Q: What does RPBE//rev-vdW-DF2 give for the reaction Ru(CH2CHCH2)2(cod)* → Ru(CH2CHCH2)(CH2CHCH)(cod)* + H* on Ru(0001) precovered with 7.5 NH per nm² (1.59 nm² cell, cod: 1,5-cyclooctadiene) (remark: the layer has a lower arrangement that the search missed; any barrier to entering the layer is left out)?
A: The TS energy vs. gas-phase reactant is 1.65 eV.

Q: What does r2SCAN+rVV10//rev-vdW-DF2 give for scission of SiH3N(CH3)2* into N(CH3)2* and SiH3* on Si-terminated MoSi2 (112) in its tetragonal form, precovered with 8.1 CO per nm² (1.24 nm² cell) (remark: the same calculation in rev-vdW-DF2 missed its lab check on clean surfaces' barriers; the layer has a lower arrangement that the search missed; the surface itself rearranges; counts from the reactant's rearranged layer; the top may be too high, as its layer is in a higher form than the reactant's; may include a further rebuilding of the surface)?
A: The TS energy vs. gas-phase reactant is 1.91 eV.

Q: What does r2SCAN+rVV10//rev-vdW-DF2 give for the surface reaction Co(CO)3(NO)(ads) → Co(CO)3(ads) + NO(ads) on Co/Si-terminated CoSi(100) with preadsorbed Si at a coverage of 13.7 nm⁻² (1.17 nm² cell) (remark: the same calculation in rev-vdW-DF2 missed its lab check on clean surfaces' barriers; the surface itself rearranges; the slab's lower magnetic state isn't used)?
A: The TS energy vs. gas-phase reactant is -1.55 eV.

Task: estimate the optB88-vdW//rev-vdW-DF2 result for the bond-breaking step H2O2* → OOH* + H* on chlorine-precovered rhodium (111), 6.0 Cl nm⁻² (1.01 nm² cell) (remark: the same calculation in rev-vdW-DF2 missed its lab check on clean surfaces' barriers; any barrier to entering the layer is left out).
Answer: TS energy vs. gas-phase reactant 0.04 eV

Q: What does r2SCAN+rVV10//rev-vdW-DF2 give for Mo((CH3)3CN)2Cl2* -> Mo((CH3)3CN)Cl2* + (CH3)3CN* on Mo(110) with 6.8×10¹⁴ Cl cm⁻² preadsorbed (1.75 nm² cell) (remark: the same calculation in rev-vdW-DF2 missed its lab check on clean surfaces' barriers)?
A: The TS energy vs. gas-phase reactant is -1.63 eV and the transition-state destabilisation relative to the clean surface, both energies referenced to the gas (positive = less stable) is 4.03 eV.

Q: What does rev-vdW-DF2 give for the reaction Ir(cod)(Cp)* → Ir(cyclo[CCH2CH2CHCHCH2CH2CH])(Cp)* + H* on Ir(111) precovered with 7.4 O per nm² (1.61 nm² cell, cod: 1,5-cyclooctadiene) (remark: this method missed its lab check on clean surfaces' barriers; the barrier may be too high, as the path starts above the reactants' lowest state; any barrier to entering the layer is left out)?
A: The TS energy vs. gas-phase reactant is -0.06 eV.